| Compound | Space group | System | Theory | Result |
|---|---|---|---|---|
| GeAsSe | Pnna | interstitial Ru | HSE | distance from the Ru atom to its nearest neighbour, As (charge +2) 2.25 Å; distance from the Ru atom to its nearest neighbour, As (charge +1) 2.26 Å; distance from the Ru atom to its nearest neighbour, As (charge 0) 2.28 Å; distance from the Ru atom to its nearest neighbour, As (charge -1) 2.26 Å; distance from the Ru atom to its nearest neighbour, Ge (charge -3) 2.41 Å |
| AlAs₄In₃ | P-43m | ruthenium dopant on an indium site, chemically ordered alloy | DD-RSH-CAM | distance from the Ru atom to its nearest neighbour, As (charge +1) 2.37 Å; displacement of the Ru atom from the lattice site (charge +1) 0.02 Å; distance from the Ru atom to its nearest neighbour, As (charge 0) 2.40 Å; displacement of the Ru atom from the lattice site (charge 0) 0.12 Å; distance from the Ru atom to its nearest neighbour, As (charge -1) 2.44 Å; displacement of the Ru atom from the lattice site (charge -1) 0.01 Å |